Simulation summary

| compound | case | method | remark | result |
|---|---|---|---|---|
| CuAu-type In<sub>0.5</sub>Ga<sub>0.5</sub>As | Si<sub>In</sub>-V<sub>In</sub> complex, In and Ga in alternate (001) planes (the real alloy is mostly random), charge -1, Cs symmetry, local vibrational mode: the 3rd highest of 3 | DFT (r2SCAN) | - | KE(defect Si)/KE(mode) 0.81; proportion of the vibrational mode's kinetic energy carried by an As neighbour 2.44 Å away from the Si of the defect (greater share of 2 such neighbours) 0.07; proportion of the vibrational mode's kinetic energy carried by an As neighbour 2.44 Å away from the Si of the defect (lesser share of 2 such neighbours) 0.07; angle of the mode eigenvector to the crystallographic c axis at the defect's silicon atom 90 ° |
| bare TiN(100) surface | surface Ti atom (bonded to 5 N, and to Si of the adsorbate; 0.1 Å below the adsorbate-free surface's top heavy atom) beside reacted SiMeCl3 (split into CH3Cl2Si (on Ti) and Cl (on Ti)), adsorbed at an areal density of 0.86/nm² | r2SCAN ΔSCF on r2SCAN+rVV10 geometries | its lab check passed, but had no case like this; other products may be lower | Ti 2p3/2 chemical shift referenced to the substrate's own Ti 2p3/2 line 0.05 eV; Ti 2p3/2 XPS shift due to initial-state effects, measured from the substrate's own peak 0.02 eV; relaxation contribution to the Ti 2p3/2 chemical shift with respect to the substrate peak 0.03 eV |
| H/Si(110) surface, H-covered everywhere but the reaction site | reaction H2O(g) → OH* + H* (dissociative adsorption) at two top atoms that face each other across a trough (bare Si and bare Si), 1.25 nm² simulation cell | r2SCAN+rVV10 | - | d(O-Si) of the new bond, product 1.67 angstrom; d(H-Si) of the new bond, product 1.49 angstrom |
| wurtzite-phase Al<sub>0.67</sub>Sc<sub>0.33</sub>N(0001) layer between two platinum (111) contacts held at the same potential | 8 cation planes thick, ordered alloy with zigzag chains of the rarer cation, fcc Pt strained to fit the film, abrupt single-domain model, polarized from bottom to top, with one added N atom in the top electrode, one per 55 Å², neutral cell, planes counted from the interface that the polarization points away from | r2SCAN+rVV10 | not checked against measurements | g(E<sub>F</sub>) for cation layer 1 0.019 per eV per cation; g(E<sub>F</sub>) for cation layer 2 0.0025 per eV per cation; g(E<sub>F</sub>) for cation layer 3 0.00031 per eV per cation; g(E<sub>F</sub>) for cation layer 4 8.2e-05 per eV per cation; g(E<sub>F</sub>) for cation layer 5 0.00020 per eV per cation; g(E<sub>F</sub>) for cation layer 6 0.00064 per eV per cation |
| F-terminated α-quartz SiO<sub>2</sub>(0001) (9.7 F/nm²) | etch step (*O)2SiF2 + H(g) → (*O)SiHF2 + *O• (H• breaking the Si-O back bond, from the Si side), lateral cell size: 1.44 nm² | HSE06-D3(BJ)//r2SCAN+rVV10 with a CCSD(T) cluster correction | not checked against measurements | ΔE<sub>ads</sub> prior to reaction (< 0 when bound) -0.01 eV; energy of reaction (infinitely separated reactants to product) 2.06 eV |
| O-vacancy complex with 2 N in place of 2 neighboring O, near the interface between amorphous HfO<sub>2</sub> and the amorphous SiO<sub>2</sub> beneath it | distance from interface 1 into the amorphous HfO<sub>2</sub>: 0.3 Å | hybrid DFT (HSE06) | one site in one model; this method missed its lab check | isotropic hyperfine coupling constant A<sub>iso</sub> of the 29Si nucleus with the most spin density, charge state -1 -422.2 MHz |
| reaction Cu(P(CH3)3)(Cp)* → Cu(cyclo[CCHCHCHCH])(P(CH3)3)* + H* on Al-terminated θ-CuAl2(001) precovered with 16.4 H per nm² | periodic surface cell of 1.83 square nanometres | rev-vdW-DF2 | the surface itself rearranges; the layer rearranges into a higher form than its reference, and a lower one may exist; may include a further rebuilding of the surface | length of the breaking C-H bond in the transition state 1.61 angstrom; magnitude of the imaginary vibrational wavenumber at the saddle point, slab kept rigid 1027 cm^-1; zero-point energy contribution to the forward activation barrier -0.20 eV |
| bare W(110) | band of the symmetric W-C stretch of C bonded to O and three W (mixed with the skeletal bend at C bonded to O and three W; one mode per cell) at the reacting site after the step Ru(dmbd)(CO)3 → Ru(dmbd)(CO)2* + CO* (dmbd = 2,3-dimethylbutadiene), 1.1 nm² cell | rev-vdW-DF2 | not checked against measurements; the product may have lower forms | infrared intensity I<sub>⊥</sub> (per cell, field perpendicular to the surface plane) 0.2 km/mol |